Simulation summary

V2Mo2O11 (space group R-3m) by HSE06+SOC -> intrinsic carrier concentration at 900 K 1.2e+16 per cm³
MgP2 (space group Cmce) by r2SCAN+SOC (remark: The undoped crystal's own electrons and holes change the coefficient by 10 μV/K or more up to 10¹⁸ per cm³ at 900 K, and the second set's often at heavier doping and lower temperature too. Those values hang on the gap, and on giving electrons and holes the same relaxation time. r2SCAN usually makes a gap too narrow. HSE06 gives these bands a gap of 1.31 eV) -> intrinsic carrier concentration at 600 K 1.6e+15 per cm³, intrinsic carrier concentration at 900 K 8.7e+16 per cm³
TaAs2 (space group C2/m) by r2SCAN+SOC (remark: The undoped crystal's own electrons and holes change the coefficient by 10 μV/K or more up to 10²⁰ per cm³ at 300 K, up to 10²⁰ at 600 K and up to 10²¹ at 900 K, and the second set's often at heavier doping and lower temperature too. Those values, of which some even have their sign reversed, hang on the overlap, and on giving electrons and holes the same relaxation time. r2SCAN can close a real gap. HSE06 gives these bands no gap) -> intrinsic carrier concentration at 300 K 1.1e+20 per cm³, intrinsic carrier concentration at 600 K 1.6e+20 per cm³, intrinsic carrier concentration at 900 K 2.3e+20 per cm³
CdO (space group P3m1) by HSE06+SOC -> intrinsic carrier concentration at 600 K 1.6e+15 per cm³, intrinsic carrier concentration at 900 K 9.3e+16 per cm³
Bi2S3 (space group R-3m) by r2SCAN+SOC (remark: The undoped crystal's own electrons and holes change the coefficient by 10 μV/K or more up to 10¹⁹ per cm³ at 600 K and up to 10²⁰ at 900 K, and the second set's often at heavier doping and lower temperature too. Those values, of which some even have their sign reversed, hang on the gap, and on giving electrons and holes the same relaxation time. r2SCAN usually makes a gap too narrow. HSE06 gives these bands a gap of 0.61 eV) -> intrinsic carrier concentration at 300 K 4e+15 per cm³, intrinsic carrier concentration at 600 K 7.6e+17 per cm³, intrinsic carrier concentration at 900 K 6.7e+18 per cm³
AgBi2CuO2Se2 (space group P-4m2) by r2SCAN+SOC (remark: The undoped crystal's own electrons and holes change the coefficient by 10 μV/K or more up to 10¹⁹ per cm³ at 600 K and up to 10²⁰ at 900 K, and the second set's often at heavier doping and lower temperature too. Those values, of which some even have their sign reversed, hang on the gap, and on giving electrons and holes the same relaxation time. r2SCAN usually makes a gap too narrow. HSE06 gives these bands a gap of 0.83 eV) -> intrinsic carrier concentration at 300 K 7.4e+15 per cm³, intrinsic carrier concentration at 600 K 1.4e+18 per cm³, intrinsic carrier concentration at 900 K 1.1e+19 per cm³
C15 Laves phase BaPd2 (space group Fd-3m) by HSE06+SOC -> intrinsic carrier concentration at 300 K 4.2e+20 per cm³, intrinsic carrier concentration at 600 K 4.8e+20 per cm³, intrinsic carrier concentration at 900 K 5.6e+20 per cm³
ordered Na0.5Li1.5Si3 (space group Pnma) by r2SCAN+SOC (remark: The undoped crystal's own electrons and holes change the coefficient by 10 μV/K or more up to 10¹⁸ per cm³ at 300 K, up to 10¹⁹ at 600 K and up to 10²⁰ at 900 K, and the second set's often at heavier doping and lower temperature too. Those values hang on the gap, and on giving electrons and holes the same relaxation time. r2SCAN usually makes a gap too narrow. HSE06 gives these bands a gap of 0.47 eV) -> intrinsic carrier concentration at 300 K 1.9e+17 per cm³, intrinsic carrier concentration at 600 K 6.4e+18 per cm³, intrinsic carrier concentration at 900 K 2.7e+19 per cm³